DFT results

compound, method, remark, result
SiCl adsorbed on Mo(110), rev-vdW-DF2, "some starts fell apart, so it may be short-lived", smallest bond length between Si of the adsorbate and Mo of the surface 2.45 Å; internal Si-Cl bond length of the adsorbate 2.07 Å
"SiCl₂F adsorbate on Mo₃Si(110), Si-terminated", rev-vdW-DF2, -, "smallest bond length between Si of the adsorbate and Mo of the surface 2.49 Å; smallest bond length between Cl of the adsorbate and Mo of the surface 2.64 Å; internal F-Si bond length of the adsorbate 1.62 Å; r_max(Si–Cl), adsorbate-internal bonds 2.26 Å"
"SiH₃Cl adsorbate on Mo₅Si₃(110), Si-terminated", rev-vdW-DF2, -, "smallest bond length between Si of the adsorbate and Mo of the surface 2.52 Å; smallest bond length between H of the adsorbate and Mo of the surface 1.78 Å; r_max(Si–H), adsorbate-internal bonds 1.74 Å; internal Si-Cl bond length of the adsorbate 2.10 Å"
SiHBr2 adsorbed on Si-terminated hexagonal MoSi2(10-11), rev-vdW-DF2, "the surface itself rearranges; some starts fell apart, so it may be short-lived", "smallest bond length between Si of the adsorbate and Mo of the surface 2.48 Å; shortest silicon-silicon bond from adsorbate to surface 2.59 Å; smallest bond length between H of the adsorbate and Mo of the surface 1.94 Å; smallest bond length between Br of the adsorbate and Si of the surface 2.63 Å; r_max(Br–Si), adsorbate-internal bonds 2.46 Å; internal Si-H bond length of the adsorbate 1.66 Å"